At the r2SCAN+rVV10 level, wurtzite AlN co-doped with Ga (12.5% of cation sites) and Gd (12.5% of cation sites) (zero stress, one Al36Ga6Gd6N48 special quasirandom structure (SQS)) shows a longitudinal sound speed along c at open circuit of 8.58 km/s. According to HSE06 hybrid DFT, La-doped wurtzite AlN with La on 8.33% of cation sites (zero stress, one Al44La4N48 special quasirandom structure (SQS)) has a longitudinal sound speed along c at open circuit of 9.76 km/s. According to r2SCAN meta-GGA, wurtzite Al0.75Sc0.25N doped with O (6.25% of anion sites), charge-compensated by cation vacancies (2.08% of cation sites) ((0001) thin film under -3% biaxial strain, one quasirandom Al35Sc12N45O3 supercell) (remark: not checked against measurements) has a longitudinal sound speed along c at open circuit of 10.00 km/s. According to DFT (PBEsol), wurtzite GaN with In on 16.7% of the cation sites ((0001) film at +2% biaxial strain, one quasi-random Ga40In8N48 cell) (remark: not checked against measurements) has a longitudinal sound speed along c at open circuit of 7.19 km/s. According to r2SCAN+rVV10, wurtzite Al0.67Sc0.33N with Zn on 12.5% of the cation sites and compensating vacancies on 4.17% of the N sites (zero stress, one Al26Sc16Zn6N46 special quasirandom structure (SQS)) has a longitudinal sound speed along c at open circuit of 7.96 km/s. According to r2SCAN meta-GGA, In-doped wurtzite AlN with In on 16.7% of cation sites ((0001) thin film under -3% biaxial strain, one quasirandom Al40In8N48 supercell) (remark: not checked against measurements) has a longitudinal sound speed along c at open circuit of 10.13 km/s. According to r2SCAN+rVV10, Sc-doped wurtzite GaN with Sc on 41.7% of cation sites ((0001) thin film under -1% biaxial strain, one quasirandom Ga28Sc20N48 supercell) (remark: not checked against measurements) has a longitudinal sound speed along c at open circuit of 7.12 km/s. At the DFT (PBEsol) level, La-doped wurtzite GaN with La on 33.3% of cation sites ((0001) thin film under 0% biaxial strain, one quasirandom Ga32La16N48 supercell) (remark: not checked against measurements) shows a longitudinal sound speed along c at open circuit of 5.72 km/s. According to r2SCAN meta-GGA, wurtzite ZnO with Ca on 33.3% of the cation sites (stress-free, one quasi-random Zn32Ca16O48 cell) (remark: not checked against measurements) has a longitudinal sound speed along c at open circuit of 5.85 km/s. According to r2SCAN meta-GGA, B-doped wurtzite Al0.75Sc0.25N with B on 8.33% of cation sites ((0001) thin film under +2% biaxial strain, one quasirandom Al32Sc12B4N48 supercell) (remark: not checked against measurements) has a longitudinal sound speed along c at open circuit of 9.04 km/s. According to r2SCAN+rVV10, wurtzite GaN with Li on 8.33% of the cation sites and Nb on 8.33% of the cation sites (stress-free, one quasi-random Ga40Li4Nb4N48 cell) (remark: not checked against measurements) has a longitudinal sound speed along c at open circuit of 7.16 km/s. At the r2SCAN+rVV10 level, wurtzite AlN co-doped with Ga (16.7% of cation sites) and Lu (16.7% of cation sites) (zero stress, one Al32Ga8Lu8N48 special quasirandom structure (SQS)) shows a longitudinal sound speed along c at open circuit of 7.84 km/s.